| Formula | Space group | System | Theory | Remark | Substitution energy [eV] |
|---|---|---|---|---|---|
| Sc5Ga3N8 | P2/m | tin atom occupying a gallium lattice site (site 2 of 2), site fraction 1/6 | r²SCAN+SOC | - | 1.7 |
| Pb7S3SeTe3 | Cm | Li substituting for Pb (site 4 of 7), 1 in 21 | PBEsol | - | -0.4 |
| chalcopyrite ZnSnAs2 | I-42d | In substituting for Zn, 1 in 8 | r²SCAN+D3(BJ) | doubtful | 0.7 |
| LaAuPb | Cmc21 | strontium atom occupying a lanthanum lattice site, site fraction 1/8 | r²SCAN+rVV10 | doubtful: it includes the strain energy of another functional's geometry | 0.4 |
| Hg3SSe2 | Cm | zinc atom occupying a mercury lattice site (next to 1 S and 3 Se), site fraction 1/18 | r2SCAN | - | -1.1 |
| RuB2 | Pmmn | Sb substituting for Ru, 1 in 8 | PBEsol | - | 6.4 |
| Ta6WMo5 | C2/m | hafnium atom occupying a molybdenum lattice site (site 3 of 3), site fraction 1/10 | PET-OMat-S (machine-learned potential) | - | 0.9 |
| AlSb | F-43m | Pb substituting for Al, 1 in 27 | r2SCAN | - | 1.4 |
| Mo3Ir | Pm-3n | Ga substituting for Mo, 1 in 24 | r2SCAN | - | -0.1 |
| Sc3AlO6 | Cmc21 | nitrogen atom occupying an oxygen lattice site (site 2 of 4), site fraction 1/24 | HSE06 | doubtful: it includes the strain energy of another functional's geometry | 5.5 |
| Ga6Ge5 | R-3c | aluminum atom occupying a gallium lattice site, site fraction 1/36 | r²SCAN+SOC | doubtful: it includes the strain energy of another functional's geometry | 0.0 |
| Ti3Al2 | R-3m | Nb substituting for Ti (next to 7 Al and 7 Ti), 1 in 21 | r2SCAN | - | 0.3 |